Calculated properties

We ran HSE06-D3(BJ)//r2SCAN+rVV10 with a ωB97M-V cluster correction on the etch step (*Si)2(*SiCl)Si• + Br2(g) → (*Si)2(*SiCl)SiBr + Br(g) (the dangling bond taking Br from Br2) on dimer-reconstructed Si(100)-(2×1) surface with each dimer atom capped by one Cl (surface unit cell of 1.18 nm²) (remark: r2SCAN+rVV10 missed its lab check on barriers; no saddle was found; semilocal DFT tends to lower or remove radicals' barriers) and found that its overall barrier (largest rise from any state to a later one, desorption included) is 0.17 eV.

When the etch step (*O)2SiF2 + HF(g) + HF(g) → (*O)SiF3 + *OH + HF(g) (HF breaking the Si-O back bond, with a second HF as the proton's relay) on amorphous SiO2 with a surface OH concentration of 4.1 × 10¹⁴ cm⁻² (initial bond lengths at one Si site: Si–F 1.58 and 1.58 Å, Si–O 1.59 and 1.61 Å, cell area 1.45 nm²) is calculated with r2SCAN+rVV10 (remark: this method missed its lab check on barriers; a better way to the gas may need less; one patch of a glass that a learned potential made; one site of one small amorphous model; the reference surface relaxed to a lower form; the surface is metastable, as it has a lower form), the overall barrier (largest rise from any state to a later one, desorption included) is 0.81 eV.